First-principles data

- orthorhombic GaSSe (Pmna): GGA-PBEsol (remark: doubtful: it relaxed to a cell whose proportions differ from the given one's by over 8%) ΔHf -0.48 eV/atom
- rhombohedral PbSe2Te2Zn3 (R3m): r2SCAN+rVV10 ΔHf -0.52 eV/atom
- Mg3Co4Si4 (I-43m): LDA (remark: doubtful: it includes the strain energy of another functional's geometry) ΔHf -0.46 eV/atom
- orthorhombic ordered Si0.375Ge0.625 (Amm2): TPSS (remark: doubtful: it includes the strain energy of another functional's geometry) ΔHf 0.03 eV/atom
- cubic CLu3Sn (Pm-3m): LAK ΔHf -0.68 eV/atom
- orthorhombic C4HfNb3 (Cmmm): r²SCAN ΔHf -0.82 eV/atom
- RbCsPb2As2 (C2/m): r2SCAN+D3(BJ) (remark: doubtful: it includes the strain energy of another functional's geometry) ΔHf -0.44 eV/atom
- rhombohedral GaGePb (R-3m): optPBE-vdW ΔHf 0.21 eV/atom